First-principles data

With HSE06 hybrid DFT, we obtain for an iron atom occupying a hafnium site in O66.67Hf16.67Si16.67 glass (mean over sites) (remark: this method missed its lab check; a learned potential made the glass) a vertical defect level above Ev, charge state -2 to -1 of 2.15 eV, an EC − Et, vertical transition -2 → -1 of 3.78 eV, a vertical defect level above Ev, charge state -3 to -2 of 4.47 eV and an EC − Et, vertical transition -3 → -2 of 1.47 eV.